Calculated properties

According to GGA-PBE, Li2PdZn (F-43m) has a volumetric mass density of 5.41 g/cm3, an energy above the lowest-energy combination of other phases of -55 meV/atom, a cohesive energy of 2.45 eV per atom and a Fermi-level density of states of 0.32 per eV per atom.
According to r2SCAN+rVV10, Sc3MgN (Pm-3m) has a volumetric mass density of 3.15 g/cm3, a cohesive energy of 4.78 eV per atom and a Fermi-level density of states of 0.78 per eV per atom.